Simulation summary

r²SCAN with HSE06 band edges predicts that boron on the silicon site in BeAl2SiN4 (I-42m) has a transition level ε(0/+2) measured from the VBM of 0.88 eV, a transition level ε(0/+2) measured down from the CBM of 3.81 eV, a transition level ε(-1/0) measured from the VBM of 1.77 eV and a transition level ε(-1/0) measured down from the CBM of 2.92 eV. DFT-HSE06 predicts that S vacancy in stibnite Sb2S3 (Pnma) (site 4c at 0.2 0.25 0.31) (remark: further charges may be stable) has a transition level ε(0/+2) measured from the VBM of 1.25 eV and a transition level ε(0/+2) measured down from the CBM of 0.59 eV. DFT-r2SCAN gives Ba7Ir6O19 (C2/m) a total magnetic moment per atom of 0.00 μ_B/atom. r²SCAN+rVV10 gives BiCdI (P21/m) a layer thickness between outermost atomic planes of 3.47 Å, a layer-to-layer distance in the crystal of 5.09 Å and a minimum interlayer atom–atom distance of 3.98 Å. RPA+ on r²SCAN's orbitals predicts that fluorine vacancy (v_{F}) diffusion in yttrium fluoride (orthorhombic, singly positive) (remark: not checked against measurements) has a migration barrier for a nearest-neighbor hop of 2.51 Å of 0.13 eV. DFT-HSE06 gives beryllium on the boron site next to a boron vacancy defect in hexagonal boron nitride (remark: Be_B–v_B(-3) may not be converged; Be_B–v_B can rearrange into a lower defect; v_B can rearrange into a lower defect) a binding energy of the complex (positive = bound) for Be_{B} (q = -1) + v_{B} (q = -2) → (Be_{B}-v_{B}) (q = -3) of -0.98 eV. DFT-HSE06 gives the (001) face of Ti3Pt4Bi2Sb2 (I-42m) (terminated by a half-occupied layer of Pt, with TiBi2 beneath, from the bulk band edges) an ionization energy of 4.80 eV. DFT-HSE06 gives the (10-1) surface of BaAgScTe3 (P21/m) (ending in Ba over Te, from the bulk band edges) an ionization energy of 2.98 eV. DFT-HSE06 predicts that N on S's site in Mg2GeS4 (Pnma) (site 4c at 0.41 0.25 0.28) has a transition level ε(-1/0) measured from the VBM of 0.63 eV and a transition level ε(-1/0) measured down from the CBM of 2.87 eV. DFT-r2SCAN predicts that the (001) surface of L10 MnGa (P4/mmm) (ending in Mn over Ga) has a work function Φ of 3.88 eV. r²SCAN+rVV10 with HSE06 band edges gives lithium on the strontium site in SrCuSb (P63/mmc) a transition level ε(-1/0) measured from the VBM of 0.01 eV and a transition level ε(-1/0) measured down from the CBM of 0.40 eV. r²SCAN+rVV10 with HSE06 band edges predicts that a fluorine vacancy defect in tin(II) monofluorophosphate (P21/c) (in the growth that favours it most) has a midgap formation energy of 0.99 eV. RPA+ on r²SCAN's orbitals predicts that v_{O}-mediated N_{O} diffusion in lanthanum aluminate (rhombohedral, singly positive) (remark: this method missed its lab check) has a ΔE_m for three-dimensional migration of 1.42 eV. r²SCAN with HSE06 band edges gives magnesium on the aluminum site in Al3O3N (R-3m) (site 3a at 0 0 0, in the growth that favours it most) (remark: further charges may be stable) a formation energy (charge 0, Fermi level at VBM) of 1.87 eV and a formation energy (charge -1, Fermi level at VBM) of 3.18 eV. r²SCAN+rVV10 with HSE06 band edges gives the aluminum self-interstitial in aluminum selenide (Cc) (in the growth that favours it most) a formation energy (charge +3, Fermi level at VBM) of -2.48 eV, a formation energy (charge +2, Fermi level at VBM) of -1.01 eV, a formation energy (charge +1, Fermi level at VBM) of 0.06 eV, a formation energy (charge 0, Fermi level at VBM) of 2.67 eV and a formation energy (charge -1, Fermi level at VBM) of 5.35 eV. r²SCAN+rVV10 with HSE06 band edges predicts that fluorine on the selenium site in Mg2TeSe (Cm) (site 2a at 0.93 0 0.29) has a transition level ε(0/+1) measured from the VBM of 2.20 eV, a transition level ε(0/+1) measured down from the CBM of 0.81 eV, a transition level ε(-1/0) measured from the VBM of 2.40 eV and a transition level ε(-1/0) measured down from the CBM of 0.62 eV.